Computed values

Crystal & Symmetry & Theory & Result \\
\hline
Y3Rh2PtSn3 & P-62m & r²SCAN & number of electrons in occupied 5s states per Sn atom 1.3; occupied Sn 5s band centre relative to E$_F$ -7.85 eV; number of electrons in occupied 5p states per Sn atom 2.8; occupied Sn 5p band centre relative to E$_F$ -2.93 eV \\
Y$_4$GaCSb & Cmcm & r²SCAN & number of electrons in occupied 4d states per Y atom 1.9; number of electrons in occupied 4s states per Ga atom 1.3; occupied Ga 4s band centre relative to E$_F$ -6.04 eV; number of electrons in occupied 4p states per Ga atom 2.7; occupied Ga 4p band centre relative to E$_F$ -1.25 eV; number of electrons in occupied 2p states per C atom 3.3 \\
Nb$_8$Sn$_2$Ge & C2/m & r²SCAN & number of electrons in occupied 4d states per Nb atom 4.3; occupied Nb 4d band centre relative to E$_F$ -1.90 eV; number of electrons in occupied 5s states per Sn atom 1.2; occupied Sn 5s band centre relative to E$_F$ -8.35 eV; number of electrons in occupied 5p states per Sn atom 2.8; occupied Sn 5p band centre relative to E$_F$ -3.30 eV \\
CaMg$_2$Pd$_2$Sn$_2$ & R$\bar{3}$m & r²SCAN & number of electrons in occupied 4d states per Pd atom 9.5; occupied Pd 4d band centre relative to E$_F$ -3.01 eV; number of electrons in occupied 5s states per Sn atom 1.6; occupied Sn 5s band centre relative to E$_F$ -7.33 eV; number of electrons in occupied 5p states per Sn atom 3.6; occupied Sn 5p band centre relative to E$_F$ -2.29 eV \\
BaZnSi & P63/mmc & r²SCAN & number of electrons in occupied 5p states per Ba atom 6.0; occupied Ba 5p band centre relative to E$_F$ -13.66 eV; number of electrons in occupied 3d states per Zn atom 10; occupied Zn 3d band centre relative to E$_F$ -7.31 eV; number of electrons in occupied 3p states per Si atom 4.2; occupied Si 3p band centre relative to E$_F$ -1.73 eV \\
Eu$_2$GeSe$_4$ & P2$_1$/m & r2SCAN+rVV10 & number of electrons in occupied 5d states per Eu atom 1.3; number of electrons in occupied 4f states per Eu atom 6.9; centre of gravity of the occupied Eu 4f states with respect to the top of the valence band -0.19 eV; number of electrons in occupied 4s states per Ge atom 1.2; centre of gravity of the occupied Ge 4s states with respect to the top of the valence band -10.97 eV; number of electrons in occupied 4p states per Ge atom 2.2 \\
half-Heusler UNiSn & - & r²SCAN & number of electrons in occupied 5s states per Sn atom 1.2; occupied Sn 5s band centre relative to E$_F$ -7.52 eV; number of electrons in occupied 5p states per Sn atom 2.7; occupied Sn 5p band centre relative to E$_F$ -2.35 eV \\
VW$_2$Cr & P4/mmm & r²SCAN & number of electrons in occupied 3d states per V atom 3.9; occupied V 3d band centre relative to E$_F$ -1.90 eV; number of electrons in occupied 5d states per W atom 4.9; occupied W 5d band centre relative to E$_F$ -2.62 eV; number of electrons in occupied 3d states per Cr atom 5.2; occupied Cr 3d band centre relative to E$_F$ -2.03 eV \\
C$_{12}$H$_{19}$BO$_4$ & P$\bar{1}$ & r2SCAN+rVV10 & number of electrons in occupied 2p states per C atom 2.9; centre of gravity of the occupied C 2p states with respect to the top of the valence band -5.04 eV; number of electrons in occupied 1s states per H atom 0.7; centre of gravity of the occupied H 1s states with respect to the top of the valence band -5.45 eV; number of electrons in occupied 2p states per B atom 1.3; centre of gravity of the occupied B 2p states with respect to the top of the valence band -5.55 eV \\
LaSc$_2$Ag$_2$In$_2$ & R$\bar{3}$m & r²SCAN & number of electrons in occupied 5d states per La atom 1.9; occupied La 5d band centre relative to E$_F$ -1.53 eV; number of electrons in occupied 4f states per La atom 0.1; occupied La 4f band centre relative to E$_F$ -0.71 eV; number of electrons in occupied 3d states per Sc atom 1.8; occupied Sc 3d band centre relative to E$_F$ -1.47 eV \\
Pd$_8$Au$_2$In & C2/m & r²SCAN & number of electrons in occupied 4d states per Pd atom 9.4; occupied Pd 4d band centre relative to E$_F$ -2.28 eV; number of electrons in occupied 5d states per Au atom 9.7; occupied Au 5d band centre relative to E$_F$ -3.95 eV; number of electrons in occupied 5s states per In atom 1.1; occupied In 5s band centre relative to E$_F$ -6.32 eV \\
CaPdAgIn & F-43m & r²SCAN & number of electrons in occupied 4d states per Pd atom 9.5; occupied Pd 4d band centre relative to E$_F$ -2.72 eV; number of electrons in occupied 4d states per Ag atom 9.8; occupied Ag 4d band centre relative to E$_F$ -5.20 eV; number of electrons in occupied 5s states per In atom 1.4; occupied In 5s band centre relative to E$_F$ -5.68 eV \\